[DD-r2SCANH] spinel CdIn2O4, at a pressure of 4 GPa: computed Eg = 3.30 eV
[LDA] Cr2 Ge2 Nb1 Zr1 (P4mm): magnetization M = 0.11 μB per atom
[PBEsol+DMFT] Ti2RuNiAs2 (I-42d): computed Eg = 0.39 eV
[r²SCAN] TiRu3Al5 (Imm2), at 5 GPa: longest center-to-vertex distance in the Ti coordination polyhedron = 2.949 Å, volumetric strain = -3.346 %
[PET-OMat-S (machine-learned potential)] Ti5WCo4 (P4/mmm): bulk modulus K = 159 GPa
[LDA] B3 Mo1 (R-3m): density of states within about 0.2 eV of the Fermi energy = 0.266 states/eV per atom
[HSE06] Ba1 O6 Pb1 Ti2 (Pmm2), using the BaPbSn2O6 cell parameters: computed Eg = 3.10 eV
[PET-OMat-S (machine-learned potential)] Pt3 S3 Se2 Te1 (Cm), (001) in-plane biaxial strain of -0.8% (remark: doubtful: it relaxed to a cell whose proportions differ from the given one's by over 8%): mean atomic volume = 22.2 Å³ per atom
[SevenNet-l3i5 (machine-learned potential)] O8 Pd4 Zn1 (R-3m): mean atomic volume = 12.9 Å³ per atom
[LDA] C1 S14 (R-3m), at a pressure of 1.5 GPa: conduction-band effective mass = 0.56 m_0
[LDA] ordered Ba1.5Sr0.5MnO3 (C2): density of states within about 0.4 eV of the Fermi energy = 0.193 states/eV per atom, degree of spin polarisation around EF = -29.46 %, maximum local spin moment = 3.149 μB
[PBEsol] O1 Ti3 (R32): density of states within about 0.4 eV of the Fermi energy = 0.726 states/eV per atom
[HSE06] Ba1 Co2 O5 Y1 (P4/mmm), ferromagnetic (001) sheets with alternating magnetization: magnetization M = 0.00 μB per atom
[LDA] L12 FePd3 (Pm-3m): mean atomic volume = 13.6 Å³ per atom
[PET-OMat-S (machine-learned potential)] Ba5 O14 V5 (P-3m1), (0001) in-plane biaxial strain of +1%: mean atomic volume = 15.4 Å³ per atom
[HSE06] La3YLu2O9 (P3m1): computed Eg^dir = 5.551 eV